{"formula": "ordered Ga₀.₈₇₅Al₀.₁₂₅Sb", "sg": "P4̄m2", "xc": "PBE", "remark": "doubtful: the gap is so narrow that the bands may be inverted", "hole conductivity effective mass (directional harmonic mean) [m0]": 0.039}
{"formula": "BGaP₂", "sg": "P3m1", "xc": "PBE", "hole conductivity effective mass (directional harmonic mean) [m0]": 0.325}
{"formula": "CdK₂P₂Zn", "sg": "P6̄m2", "xc": "r2SCAN", "hole conductivity effective mass (directional harmonic mean) [m0]": 0.187, "shear modulus (VRH average) [GPa]": 24.84, "VRH Young's modulus [GPa]": 60.78, "elastic stiffness constant C11 [GPa]": 108.2, "elastic stiffness constant C12 [GPa]": 38.35}
{"formula": "AlAsIn₂P₂", "sg": "P3m1", "case": "-3% equibiaxial strain in (0001)", "xc": "LDA", "hole conductivity effective mass (directional harmonic mean) [m0]": 0.161}